Crystal  System  Method  Remark  Oxygen K-edge photoabsorption cross section at peak 1 of 3 [Mb]  Cross section at the 2nd of 3 maxima in the O K-edge NEXAFS [Mb]  Peak absorption cross section σ_peak at the oxygen K edge (3rd peak out of 3) [Mb]
amorphous InGaZnO4  O atom (neighbours Ga at 1.91 Å (which has 5 O), Zn at 2.11 Å (4 O), In at 2.12 Å (6 O), In at 2.44 Å (6 O)), defect-free, quenched sample 7, 1 eV broadening, energy scale calibrated to ZnO's measured peak  r2SCAN with a full core hole  not checked against measurements; a learned potential made the glass  1.05  1.00  0.26